transition-state theory on HSE06-D3(BJ)//r2SCAN+rVV10 gives the reaction F* + HfCl4 → Cl* + HfFCl3 on amorphous HfO2 with 6.7 F per nm² (1.19 nm² cell, gas at 10 Pa) (remark: r2SCAN+rVV10 missed its lab check on sticking probabilities; includes a rearrangement of the surface; one patch of a glass that a learned potential made; the saddle may be that of another motion; the slab has a lower form) an Ea(from adsorbed state, 250 °C) in the Arrhenius rate law of 0.76 eV, a log10 of the first-order rate constant for reaction of the adsorbed species, in s⁻¹, at 250 °C of 5.5 and a log10(r_fwd / s⁻¹) per site at 250 °C, reverse reaction neglected of 4.1.